Computed values

| Formula | Space group | System | Method | V/N [Å³/atom] |
|---|---|---|---|---|
| Ga3AlPAs3 | P3m1 | - | r2SCAN+D4 | 21.9 |
| Ba3Se2Te | P-3m1 | - | PET-OMAD-S (machine-learned potential) | 37.4 |
| CuAg | P6/mmm | - | SOGGA | 15.9 |
| RuNO2F6 | Cmmm | P = 6 GPa | DFT-LDA | 10.3 |
| Ti6Ni4InGa | I4/mmm | - | r2SCAN meta-GGA | 14.7 |
| Ti-Mg compound TiMg | P4/nmm | - | HSE06 hybrid DFT | 19.4 |
| Hf2InN (hafnium indium nitride) | P63/mmc | (11-20) biaxial strain, ε = +2% | MS-B86bl | 17.1 |
| Mg-Ti compound MgTi5 | P-6m2 | - | PET-MAD-S 1.6 (machine-learned potential) | 18.1 |
| V-Ag compound V5Ag | Cmmm | - | DFT (PBEsol) | 13.6 |
| MgHg3SSe2Te | Cm | (100) biaxial strain, ε = -1.2% | DFT (PBEsol) | 28.2 |
| KPdO6Br | P312 | - | BEEF-vdW | 15.3 |
| Cd2Zn4SeTe5 | P3m1 | - | r2SCAN meta-GGA | 29.7 |
| Li2Ge (lithium germanide) | Cmcm | - | r2SCAN meta-GGA | 15.3 |
| Ag-Cu-In compound AgCuIn | I4mm | (100) biaxial strain, ε = -4.5% | WC | 16.6 |
| HgTlAlSeTe3 | P1 | - | HSE06 hybrid DFT | 33.0 |
| MoRuIrO6 | P3m1 | -1% biaxial strain in the (0001) plane | r2SCAN meta-GGA | 9.6 |